Simulation summary

ScNbSe2Te2 (P-6m2) | rev-vdW-DF2 | volume: 25.7 Å³/atom
FeCo3 (Pmm2), -2% biaxial strain parallel to (010) | PBE | DOS within ~0.2 eV of EF: 1.083 states/eV per atom | mean carrier speed at the Fermi energy: 2.283 10⁵ m/s | spin polarization ratio near the Fermi energy: -69.97 % | largest atomic spin magnetic moment: 2.487 Bohr magnetons | strain energy per atom: 12.68 meV per atom | mean in-plane stress σ∥ (positive = tensile): -9.673 GPa
SnGeSi2O8 (C2), +2.4% biaxial strain parallel to (001) | PBEsol | volume: 16.0 Å³/atom
Au2In2SnSb (P-4m2) | PBEsol | DOS within ~0.2 eV of EF: 0.397 states/eV per atom